LiPbTeF in P4/nmm, external pressure of 6 GPa; r²SCAN; static εr 32.5